DFT results

According to HSE06, Cr2Te2BrI in Pmm2 (spins alternating (010) planes) has a highest spin moment of any atom of 3.274 Bohr magnetons.
According to LAK, In2AlN3 in P3m1 (+0.5% strain applied along the [0001] axis) has a directional harmonic mean hole mass ⟨1/mh*⟩⁻¹ of 0.420 m_e.